Simulation summary

crystal, space group, functional, lowest optical-branch frequency at the BZ center (negative for an imaginary mode) [cm-1]
Y2Si2Se7, C2/m, MACE-MPA-0 (machine-learned potential), -95.91